First-principles data

The (101) facet of W₃RuIr₂ (P4/mmm) (8.0-Å-thick slab) was studied in vdW-DF-C09, where its electron work function equals 4.31 eV.

Zr₂FeSi₂ (C2/m) was studied in HSE, where its theoretical energy gap equals 0.00 eV.

Within GGA-PBEsol, a neutral Ce vacancy in CeNiGa6 (P4/mmm) (32-atom cell) is found to have a mean outward displacement of first-shell atoms from the defect site of -0.031 Å and a greatest distance moved by any host atom of 0.161 Å.

A neutral Sb-on-As antisite (site 3 of 3) in ordered InAs₀.₈₇₅Sb₀.₁₂₅ (P4̄m2) (32-atom supercell) was studied in r²SCAN, where its theoretical energy separation between the highest filled and lowest empty states equals 0.000 eV.